Calculated properties

[r2SCAN] TiSi2 [Fddd], interstitial F, under 1 bar each of HF and H2, if no compound forms (remark: not checked against measurements): log10 of the equilibrium concentration of dissolved F in atoms per host atom at 100 °C = -39.4, log10 of the equilibrium concentration of dissolved F in atoms per host atom at 400 °C = -23.8, log10 of the equilibrium concentration of dissolved F in atoms per host atom at 800 °C = -16.4
[r2SCAN+rVV10 on rescaled r2SCAN geometries] cubic Al [Fm-3m], vacancy-trapped fluorine, equilibrated vacancies, P_HF = P_H₂ = 1 bar, provided no compound phase forms (remark: not checked against measurements): log10 of the equilibrium concentration of dissolved F in atoms per host atom at 100 °C = -7.3, log10 of the equilibrium concentration of dissolved F in atoms per host atom at 400 °C = -5.6, log10 of the equilibrium concentration of dissolved F in atoms per host atom at 800 °C = -4.7
[r2SCAN+rVV10 on rescaled r2SCAN geometries] tetragonal Nb-Al compound NbAl₃ [I4/mmm], F interstitial defect, F₂ partial pressure of 1 bar, provided no compound precipitates (remark: not checked against measurements; beyond the dilute limit, so only a formal value): log10 of the equilibrium concentration of dissolved F in atoms per host atom at 100 °C = 6.0, log10 of the equilibrium concentration of dissolved F in atoms per host atom at 400 °C = 1.5, log10 of the equilibrium concentration of dissolved F in atoms per host atom at 800 °C = -0.5
[r2SCAN] cubic Ru-Al compound RuAl [Pm-3m], F interstitial defect, F₂ partial pressure of 1 bar, provided no compound precipitates (remark: not checked against measurements): log10 of the equilibrium concentration of dissolved F in atoms per host atom at 100 °C = -15.7, log10 of the equilibrium concentration of dissolved F in atoms per host atom at 400 °C = -10.3, log10 of the equilibrium concentration of dissolved F in atoms per host atom at 800 °C = -7.7
[RPBE on rescaled r2SCAN geometries] cubic Pt [Fm-3m], F interstitial defect, F₂ partial pressure of 1 bar, provided no compound precipitates (remark: not checked against measurements; run without spin, though r2SCAN would give the crystal moments): log10 of the equilibrium concentration of dissolved F in atoms per host atom at 100 °C = -39.9, log10 of the equilibrium concentration of dissolved F in atoms per host atom at 400 °C = -23.9, log10 of the equilibrium concentration of dissolved F in atoms per host atom at 800 °C = -16.4
[RPBE on rescaled r2SCAN geometries] cubic Mo₃Si (molybdenum silicide) [Pm-3n], F interstitial defect, F₂ partial pressure of 1 bar, provided no compound precipitates (remark: not checked against measurements): log10 of the equilibrium concentration of dissolved F in atoms per host atom at 100 °C = -36.7, log10 of the equilibrium concentration of dissolved F in atoms per host atom at 400 °C = -22.0, log10 of the equilibrium concentration of dissolved F in atoms per host atom at 800 °C = -15.2
[PBEsol on rescaled RPBE geometries] cubic Ni [Fm-3m], F interstitial defect, FM order, HF/H₂ atmosphere with 1 bar of each gas, with compound formation suppressed (remark: not checked against measurements): log10 of the equilibrium concentration of dissolved F in atoms per host atom at 100 °C = -67.0, log10 of the equilibrium concentration of dissolved F in atoms per host atom at 400 °C = -39.2, log10 of the equilibrium concentration of dissolved F in atoms per host atom at 800 °C = -26.2
[PBEsol on rescaled r2SCAN geometries] cubic Sc-Al compound ScAl [Pm-3m], F interstitial defect, F₂ partial pressure of 1 bar, provided no compound precipitates (remark: not checked against measurements; beyond the dilute limit, so only a formal value): log10 of the equilibrium concentration of dissolved F in atoms per host atom at 100 °C = 35.7, log10 of the equilibrium concentration of dissolved F in atoms per host atom at 400 °C = 18.3, log10 of the equilibrium concentration of dissolved F in atoms per host atom at 800 °C = 10.3
[r2SCAN+rVV10 on rescaled r2SCAN geometries] TiAlN2 [I41/amd], interstitial F, F takes a site of N and pushes that atom out, under 1 bar each of HF and H2, if no compound forms (remark: not checked against measurements): log10 of the equilibrium concentration of dissolved F in atoms per host atom at 100 °C = -67.2, log10 of the equilibrium concentration of dissolved F in atoms per host atom at 400 °C = -39.3, log10 of the equilibrium concentration of dissolved F in atoms per host atom at 800 °C = -26.3
[r2SCAN] tetragonal Cu-Al compound CuAl₂ [I4/mcm], F interstitial defect, HF and H₂ partial pressures of 1 bar each, compound formation neglected (remark: not checked against measurements): log10 of the equilibrium concentration of dissolved F in atoms per host atom at 800 °C = -2.9
[r2SCAN+rVV10 on rescaled r2SCAN geometries] cubic Ir [Fm-3m], F interstitial defect, F₂ partial pressure of 1 bar, provided no compound precipitates (remark: not checked against measurements): log10 of the equilibrium concentration of dissolved F in atoms per host atom at 100 °C = -60.1, log10 of the equilibrium concentration of dissolved F in atoms per host atom at 400 °C = -35.3, log10 of the equilibrium concentration of dissolved F in atoms per host atom at 800 °C = -23.8
[PBEsol on rescaled r2SCAN geometries] cubic Ni-Al compound NiAl [Pm-3m], F interstitial defect, HF and H₂ partial pressures of 1 bar each, compound formation neglected (remark: not checked against measurements): log10 of the equilibrium concentration of dissolved F in atoms per host atom at 100 °C = -44.2, log10 of the equilibrium concentration of dissolved F in atoms per host atom at 400 °C = -26.2, log10 of the equilibrium concentration of dissolved F in atoms per host atom at 800 °C = -17.8